Simulation summary

interstitial O in a-InGaZnO₄ cooled at a rate of 270 K ps⁻¹, site average by r2SCAN + transition-state theory (remark: a learned potential made the glass; not checked against measurements; it may sooner change its charge at some sites; a lower hop is often missed) → log₁₀(k/s⁻¹) for the lowest-barrier hop of the excess oxide ion, q = -2, 100 °C 2.7, log₁₀(k/s⁻¹) for the lowest-barrier hop of the excess oxide ion, q = -2, 250 °C 5.6, log₁₀(k/s⁻¹) for the lowest-barrier hop of the excess oxide ion, q = -2, 400 °C 7.2